DFT results

Task: estimate the rigid-ion Morse (force field) result for MgO (biaxially strained by -0.8% in the (111) plane).
Answer: energy relative to the unstrained cell 1.337 meV/atom and mean in-plane stress, positive in tension -2.848 GPa